Computed values

| compound | symmetry | functional | result |
|---|---|---|---|
| Co₆Hf₅Mg | Immm | r2SCAN | Bader partial charge averaged over Mg sites 1.56 e; Bader partial charge averaged over Hf sites 1.38 e; Bader partial charge averaged over Co sites -1.41 e |
| Na3YSc2Te6 | C2/m | r²SCAN+rVV10 | volume per atom 29.4 Å^3/atom |